| crystal | space group | case | functional | remark | result |
|---|---|---|---|---|---|
| SnSi₆C₇ | #160 | - | MACE-MPA-0 (machine-learned potential) | - | G_VRH 137.2 GPa; VRH Young's modulus 335.7 GPa; c11 400.8 GPa; c12 119.9 GPa; c13 78.03 GPa; c33 469.6 GPa |
| RuCoAl₂(110) surface | #123 | 8.2 Å film | GGA-PBEsol | - | avg. NN distance rNN 2.470 angstrom; slab thickness between the outermost nuclei 6.273 angstrom; closest atom–atom distance 2.402 angstrom |
| Ga₂NP | #156 | - | GGA-PBEsol | - | c33 253.6 GPa; c44 51.53 GPa |
| Sr2NbTiO6 | P4/mmm | - | GGA-PBEsol | - | a 3.962 angstrom; c 7.923 angstrom; density 5.502 g/cm^3; avg. NN distance rNN 2.123 angstrom; average distance d_avg from Ti to the 6 nearest atoms 1.976 angstrom |
| NaCl-type GaN | - | - | GGA-PBEsol | - | signed birefringence (nε − nω) 0.000 |
| TaNbO5 | P21/m | (010) surface, 7.7 Å film | r2SCAN+D3(BJ)-ATM | - | electron affinity χ 3.80 eV |
| GaAl₃N₃P(112̄0) surface | #156 | 8.3 Å film | r²SCAN | - | electron affinity χ 3.76 eV |
| Ti₃MoN₂(010) surface | #44 | 4.1 Å film | optB88-vdW | doubtful: it includes the strain energy of another functional's geometry | γ_surf 2.04 J/m² |
| Ruddlesden–Popper Li₂SrNb₂O₇ | #63 | - | RPBE | doubtful: it includes the strain energy of another functional's geometry | E_f -2.53 eV atom⁻¹ |
| TiAs(112̄0) surface | #194 | 9.1 Å film | GGA-PBE | - | γ_surf 1.37 J/m² |
| BaSrTi₂O₆ | #225 | - | GGA-PBE | doubtful: it includes the strain energy of another functional's geometry | energy relative to the composition-weighted average of SrTiO₃ and BaTiO₃ in their I4/mcm forms 6.517 meV per atom |
| MgScAg₂ | #123 | - | GGA-PBE | - | density 6.043 g/cm^3; avg. NN distance rNN 2.941 angstrom; average distance d_avg from Sc to the 8 nearest atoms 2.941 angstrom; average distance d_avg from Mg to the 8 nearest atoms 2.941 angstrom |
| rhombohedral CrCl₃ | - | Mn_Cr defect, 1 in 8 | r2SCAN+rVV10 | - | total spin magnetic moment of the cell 1 Bohr magnetons; maximum site-projected spin moment 3.720 Bohr magnetons |
| NiMg | Pm-3m | (110) surface, 8.5 Å film | GGA-PBEsol | - | work function 3.88 eV |
| M'-type YTaO₄(010) surface | - | 10.8 Å film | SevenNet-l3i5 (machine-learned potential) | - | γ_surf 0.58 J/m² |
| NbGeCSi(112̄0) surface | #156 | 3.7 Å film | GGA-PBE | - | work function 3.37 eV |
| ZrTiO₄(100) surface | #31 | 3.9 Å film | r²SCAN | - | IP 7.92 eV |
| PtS₂ | - | Al_Pt defect in a sheet, 25% Al | GGA-PBE | - | work function 6.44 eV |
| Ti₄Co₇Ge₆ | #229 | Ru_Co defect (6-fold site), 14.3% Ru | r²SCAN | doubtful: the average over energy may be far from the value at the Fermi level itself, and can even change the other way | D(E) averaged from about 0.4 eV below to about 0.4 eV above EF 0.417 states/eV per atom |
| GaSb | - | (112̄0) thin film, about 8 Å thick, with As for the outermost Sb | GGA-PBE | - | IP 5.03 eV |
| Cu2TlSe2 | I4/mmm | (100) surface, 7.6 Å film | GGA-PBEsol | - | calculated band gap Eg 0.00 eV |
| double perovskite MgLa₂TiO₆(010) surface | - | 8.4 Å film | GGA-PBEsol | - | electron affinity χ 2.85 eV |
| CaSr₃(111) surface | #221 | 10.2 Å film | PW91 | - | work function 1.06 eV |
| Al₃BN₄ | - | 2D sheet | r2SCAN+D4 | - | electron affinity χ 2.14 eV |